1. ZnZrMg14 [P-6m2]: DFT-r2SCAN optical dielectric constant (real part, 633 nm) -24, ε″(633 nm) 20
2. V4Co5 [I4/mmm]: DFT-r2SCAN ⟨V_Bader⟩(V) 10.6 Å³, ⟨V_Bader⟩(Co) 12.4 Å³
3. PtC10N2H8Cl4 [P-1]: DFT-HSE06 theoretical bandgap energy 3.50 eV
4. WUC2 [Pnma]: DFT-r2SCAN V_zz(W) 19.6 ×10²¹ V/m², EFG asymmetry parameter η at the W site 0.41
5. Y3SbAs2 [P-3m1]: r²SCAN+rVV10 theoretical SOC-corrected band gap 0.00 eV
6. CsYCdBr6 [P312]: r²SCAN+rVV10 bulk modulus of elasticity 11.9 GPa
7. La4Sb2AsSe [P2/m]: r²SCAN+rVV10 C44 54.5 GPa, C55 54.7 GPa, C66 38.3 GPa, C15 -21.0 GPa, C25 20.2 GPa, C35 -0.6 GPa
8. In3ZnLa4 [P4/mmm]: DFT-r2SCAN DOS at E_F 0.65 per eV per atom